Simulation summary

| crystal | space group | system | theory | remark | result |
|---|---|---|---|---|---|
| Zr3CN | No. 160 | point defect Ti_Zr (next to 3 N), substituted fraction x = 1/21 | HSE | - | near-Fermi-level density of states (DOS, window half-width ≈ 0.4 eV) 0.352 states/eV per atom; spin polarisation near the Fermi level -18.73 %; total magnetization of the cell 3.538 μB; maximum local spin moment 0.161 μB |
| SnTiS2Te2 | Imm2 | - | HSE | - | near-Fermi-level density of states (DOS, window half-width ≈ 0.4 eV) 0.151 states/eV per atom |
| WNi7 | P-6m2 | neutral Ni vacancy (site 1 of 3), 24-atom cell | HSE | doubtful: the average over energy may be far from the value at the Fermi level itself, and can even change the other way | near-Fermi-level density of states (DOS, window half-width ≈ 0.4 eV) 0.527 states/eV per atom |
| Mn3N2 | No. 123 | point defect Zn_Mn (5-fold site), substituted fraction x = 1/24 | r²SCAN | - | near-Fermi-level density of states (DOS, window half-width ≈ 0.4 eV) 0.290 states/eV per atom; spin polarisation near the Fermi level 0.87 %; total magnetization of the cell 4.346 μB; maximum local spin moment 3.604 μB |